DFT results

When BiIn$_{2}$IrO$_{8}$ in Cmmm is calculated with r2SCAN, the effective mass of electrons is 4.70 m_0. When Ba2AcSbO6 in C2/m is calculated with r2SCAN, the effective mass of electrons is 0.43 m_0. When Tl3Pm2TbTe6 in C2/m is calculated with r2SCAN+rVV10, the effective mass of electrons is 0.58 m_0. We ran r2SCAN+U on Fr2WF6 in I4/mmm and found that its effective mass of electrons is 20.00 m_0.